- MnP-type NiGe, +1.6% [100] uniaxial strain, lateral dimensions fixed: PBE density of states N(E) averaged over approximately E_F ± 0.2 eV 0.329 states/eV per atom, E_strained − E_unstrained 2.331 meV atom⁻¹, uniaxial normal stress (compression negative) 3.320 GPa